Simulation summary

According to HSE06 on r²SCAN+rVV10 geometries, a free-standing (100) film of 8 cation layers cut from tetragonal (P42/nmc) HfO2 (indexed on a 3.6 × 3.6 × 5.2 Å cell, with 1 HF taken up on each face per 37 Å² cell) (remark: not checked against measurements; it may have no barrier to the lower form; sensitive to the arrangement of H; only metastable; the k-mesh can miss a band edge) has an ionisation energy (mean of both faces) of 8.31 eV, an electron affinity (mean of both faces) of 2.34 eV and a computed band gap (counting any surface states) of 5.97 eV.

According to one-shot HSE06 on r²SCAN+rVV10 orbitals and geometries, a free-standing (010) film of 6 cation layers cut from antipolar orthorhombic (Pbca) ZrO2 (indexed on a 10.1 × 5.3 × 5.1 Å cell, with 2 × (O replaced by 2 F) on each face per 51 Å² cell) (remark: not checked against measurements; the k-mesh can miss a band edge) has an ionisation energy (mean of both faces) of 8.99 eV, an electron affinity (mean of both faces) of 3.48 eV and a computed band gap (counting any surface states) of 5.51 eV.

According to one-shot HSE06 on r²SCAN+rVV10 orbitals and geometries, an isolated slab with 5 metal-atom layers built from bulk P21/c Hf₀.₅Zr₀.₅O₂ in the (111) orientation (alternating Hf/Zr layers, 1 × (3 O → 2 N) substitution per face per 49 Å² cell) (remark: not checked against measurements; the k-mesh can miss a band edge) has an ionisation energy (face with the higher vacuum level) of 6.76 eV, an ionisation energy (face with the lower vacuum level) of 6.67 eV, an electron affinity (face with the higher vacuum level) of 2.09 eV, an electron affinity (face with the lower vacuum level) of 2.01 eV and a computed band gap (counting any surface states) of 4.66 eV.